Calculated properties

CuBe [Pm-3m], in shear on (112) along [-1-11], other stresses relaxed
functional: PBEsol
remark: the same calculation in r2SCAN missed its lab check
ideal shear strength (first peak of the true stress): 4.77 GPa

grain boundary diffusion of Ru along the Σ3(111)[1-10] symmetric tilt boundary of fcc Ir
functional: PBEsol
remark: the same calculation in r2SCAN missed its lab check
migration barrier of the pair of substitutional Ru and a vacancy on Ir sites (along [1-10]): 2.53 eV
migration barrier of the pair of substitutional Ru and a vacancy on Ir sites (along [11-2]): 2.53 eV

α-cristobalite SiO2(101) with 4.9 single silanols per nm², band of the Si-O stretch of OH bonded to In and Si (mixed with the motion of the slab's own bonds; one mode per cell) at the reacting site before the step In-O-H* + HfCl4 → In-O-HfCl3* + HCl (earlier: InMe3 binds at O-H and loses Me as CH4, then H2O replaces the grafted group's Me with OH, releasing CH4 (twice)), 1.6 nm² cell
functional: PBEsol
mean length of the stretching bonds: 1.686 Å

diffusion of the interstitial C in bulk NiSi2
functional: r²SCAN
remark: this method missed its lab check
migration barrier: 0.57 eV

Pb single atom on a free-standing 1H-MoSe2 monolayer with a single O-for-Se substitution in the top Se layer
functional: RPBE on r2SCAN+rVV10 geometries
remark: the same calculation in r2SCAN+rVV10 missed its lab check
binding energy (at its deepest site, against the free atom, positive if bound): 0.60 eV
energy relative to the free atom (at the transition state for passing through): 4.64 eV
energy relative to an adatom on the pristine sheet (at its deepest site): -0.06 eV
energy relative to an adatom on the pristine sheet (at the transition state for passing through): 5.19 eV

a-In–Ga–Zn–O with cation ratio In:Ga:Zn = 4:1:1, Ga atom (bonded to 4 O; 3.26 Å from the defect) at an O vacancy (charge 0; the missing O was bonded to 2 In, 1 Ga and 1 Zn; nearest metals Zn at 1.7 Å, Ga at 1.7 Å, In at 2.4 Å, In at 2.4 Å and Ga at 3.3 Å)
functional: HSE06 on r2SCAN geometries
remark: such values missed their lab check; a learned potential made the glass
quadrupole coupling C_Q of ⁷¹Ga: 16.9 MHz

fluorinated wurtzite ZnO(0001), with 5.6 bridging F per nm², etch step *ZnF2 + *O + HF(g) + HF(g) → *ZnF2-F + *O-H + HF(g), where F is shared with Zn and Zn (HF splitting its H-F bond over ZnF2 and O, with a second HF as the proton's relay), 1.08 nm² cell
functional: r2SCAN+rVV10
remark: the polar slab has an unscreened field
zero-point correction to the co-adsorption energy of both molecules before reaction: 0.12 eV

hexagonal boron nitride, B antisite on the N site neighboring a C atom occupying a N lattice site (BN–CN), at the measured lattice, charge +1, atom: N with 3 B at 1.45 to 1.49 Å, 2.8 Å from the defect
functional: r2SCAN ΔSCF
remark: such values missed their lab check
core-level N 1s binding-energy shift (relative to the perfect crystal): 1.24 eV
initial-state part of the N 1s shift (relative to the perfect crystal): 1.50 eV
final-state (screening) part of the N 1s shift (relative to the perfect crystal): -0.26 eV

ZrO2 (polar orthorhombic Pca2₁) doped with Ga on 6.25% of the cation sublattice and charge-balanced by vacancies on 1.56% of O sites, ε = 0% (biaxial), (001) film, Zr30Ga2O63 SQS supercell, uniform P reversal, oxygen moving across the cation planes via a Pbcm structure
functional: r²SCAN
remark: the same calculation in r2SCAN+rVV10 missed its lab check; real films switch at far lower fields
intrinsic coercive field from the path's steepest slope (forward): 15.9 MV/cm
intrinsic coercive field from the path's steepest slope (backward): 13.4 MV/cm

gallium(III) phosphide [F-43m], substitutional As on the Ga site at the Ga-core 90° Shockley partial, Burgers vector 1/6⟨112⟩, line along ⟨110⟩, glide plane (111), core structure: glide set, with the double-period reconstruction, one defect per 15.4 Å of line
functional: HSE06 on r2SCAN geometries
remark: not checked against measurements; includes the potential of a charged line, which depends on the cell
transition level above the bulk valence band (+2/+1, at the core): 1.22 eV
transition level above the bulk valence band (+1/0, at the core): 1.44 eV

amorphous Ga2O3, Ga atom (bonded to 4 O and 1 H; to 4 O without the defect; 1.90 Å from the defect) at an O vacancy with one H 2.3 Å away (charge -1; as H on metal; the missing O was bonded to 3 Ga; the metals nearest to the vacant site are Ga at 1.0 Å, Ga at 1.7 Å, Ga at 3.0 Å, Ga at 3.5 Å and Ga at 3.6 Å)
functional: r²SCAN
remark: such values missed their lab check; a learned potential made the glass; metals trap two of the electrons; includes a lasting rearrangement of the glass
quadrupole coupling C_Q of ⁷¹Ga: -19.3 MHz
field-gradient asymmetry η: 0.49

silicon, In substitutional neighboring interstitial Fe (In_Si–Fe_i), charge-state-specific ground-state geometry
functional: DD-r2SCAN
lowest principal value of the elastic dipole (positive if it expands the crystal) (charge +1, Fermi level at the valence band top): 7.1 eV
middle principal value of the elastic dipole (positive if it expands the crystal) (charge +1, Fermi level at the valence band top): 11.9 eV
highest principal value of the elastic dipole (positive if it expands the crystal) (charge +1, Fermi level at the valence band top): 12.4 eV

monoclinic HfO2 [P21/c], Ag on Hf's site, charge 0, spin 1/2, about C1 symmetry, nucleus: Hf with 7 O at 2.07 to 2.16 Å, 2.07 Å from the atom with the most spin
functional: DD-PBE0 on HSE06 geometries
net spin on the atom (in its Voronoi cell): -0.016 electrons

O-deficient site (V_O) with added Cl close to the a-La2O3/a-SiO2 interface, 1.8 Å from interface 1 on the amorphous La2O3 side
functional: HSE06
remark: one site in one model
net spin moment (charge state +1): 0.00 μB
length of the Cl atom's shortest bond, to La (charge state +1): 2.905 Å
intrinsic atomic orbital (IAO) charge of the Cl atom (charge state +1): -0.35 e

bare Ta(110), C atom (in C2H5Ga; bonded to 2 H, C and Ga) of reacted GaEt3 (split into C2H5Ga (on Ta), C2H5 (on Ta), C2H4 (on Ta) and H (on Ta)), coverage 0.81 per nm²
functional: r2SCAN on r2SCAN+rVV10 geometries
remark: other products may be lower
Bader charge of C (ground state): -0.32 e

a Si dangling bond (backed by three Si) near the interface of HfO2 on Si(001), 0.7 Å into the Si from interface 2, the lower (001) face of Si against HfO2, total charge 0, reaction: Si• + HF → Si-F + H
functional: HISS
remark: one path at one site in one model; the released atom ends up bonded, not free; more than one step, with one saddle converged; a carrier stays in the bands, so the reacting atoms have another charge; not checked against measurements
reverse barrier: 1.28 eV